DFT results

Within rev-vdW-DF2//r2SCAN+rVV10, the reaction O-[C3H9Si]* + AlCl3 → O-AlCl2* + [C3H9Si]Cl at a full inhibitor layer of (dimethylamino)trimethylsilane (bound by SiMe3(NMe2) + H* → SiC3H9* + C2H7N; 2.8 per nm²), less one molecule per cell, on amorphous SiO2 with 4.1 OH per nm² (1.45 nm² cell) (remark: not checked against measurements; one patch of a glass that a learned potential made; the slab has a lower form) is found to have a transition-state energy (relative to the separated reactants) of 0.24 eV, an activation barrier (from the adsorbed state) of 1.53 eV, a reaction energy (from the separated reactants to the adsorbed products) of -0.43 eV and a reaction energy (from the separated reactants to the separated products) of -0.47 eV.